Simulation summary

Q: What does M11-L give for orthorhombic IrB (Cmcm, No. 63) ((010) in-plane biaxial strain of +1.5%)?
A: The N(E) within ~0.2 eV of E$_{F}$ is 0.098 states/eV per atom.

Task: estimate the DFT-PBEsol result for PbSn2ZnTe4 (P2/m).
Answer: N(E) within ~0.2 eV of E$_{F}$ 0.203 states/eV per atom

Task: estimate the DFT-PBEsol result for orthorhombic Ti$_{2}$Ru$_{7}$ (Fmmm, No. 69) (+1.5% uniaxial deformation along [001], cell otherwise fixed).
Answer: N(E) within ~0.2 eV of E$_{F}$ 1.280 states/eV per atom, strain energy E$_{s}$ 3.727 meV/atom and axial stress under uniaxial loading (tensile positive) 5.313 GPa

Task: estimate the DFT-r2SCAN result for hexagonal MoCo$_{7}$ (P$\bar{6}$m2, No. 187) (remark: doubtful).
Answer: N(E) within ~0.2 eV of E$_{F}$ 1.061 states/eV per atom, spin polarization around the Fermi energy -27.26 %, isotropic shear modulus μ (Hill approximation) 83.94 GPa, Young's modulus (Voigt–Reuss–Hill average) 221.8 GPa, elastic stiffness coefficient c$_{11}$ 359.6 GPa and elastic stiffness coefficient c$_{12}$ 204.2 GPa

Q: What does DFT (LDA) give for rhombohedral TaHf$_{2}$C$_{2}$ (R$\bar{3}$m, No. 166) (lattice fixed to that of TaV$_{2}$C$_{2}$)?
A: The N(E) within ~0.2 eV of E$_{F}$ is 0.406 states/eV per atom.

Task: estimate the DFT-PBEsol result for tetragonal Ni$_{5}$GaP (P4/mmm, No. 123) ((100) in-plane biaxial strain of +0.8%).
Answer: N(E) within ~0.2 eV of E$_{F}$ 0.182 states/eV per atom, strain energy E$_{s}$ 1.372 meV/atom and mean in-plane stress σ$_{∥}$ (positive = tensile) 2.401 GPa

Task: estimate the r2SCAN+rVV10 result for tetragonal Pb$_{4}$HgSe$_{2}$Te$_{3}$ (I4mm, No. 107).
Answer: N(E) within ~0.2 eV of E$_{F}$ 0.323 states/eV per atom

Task: estimate the r2SCAN+D3(BJ) result for Hf3SSeTe4 (P3m1, No. 156) (+1.6% (0001) biaxial strain).
Answer: N(E) within ~0.2 eV of E$_{F}$ 0.112 states/eV per atom, strain energy E$_{s}$ 5.088 meV/atom and mean in-plane stress σ$_{∥}$ (positive = tensile) 1.830 GPa

Task: estimate the SCAN result for monoclinic Ru$_{2}$CuAl$_{6}$ (C2/m, No. 12) (at a pressure of 2.5 GPa).
Answer: N(E) within ~0.2 eV of E$_{F}$ 0.185 states/eV per atom

Task: estimate the DFT-PBEsol result for ZnGeP2 (R3m).
Answer: N(E) within ~0.2 eV of E$_{F}$ 0.125 states/eV per atom

Task: estimate the DFT-HSE06 result for Ca2TaO3 (Immm) (at 8 GPa).
Answer: N(E) within ~0.2 eV of E$_{F}$ 0.244 states/eV per atom

Task: estimate the DFT-HSE06 result for Pt4Ag3Sn (I4/mmm) (-2.4% biaxial strain in the (110) plane) (remark: doubtful: the k-mesh, or the interpolation on it, may be too coarse).
Answer: N(E) within ~0.2 eV of E$_{F}$ 0.293 states/eV per atom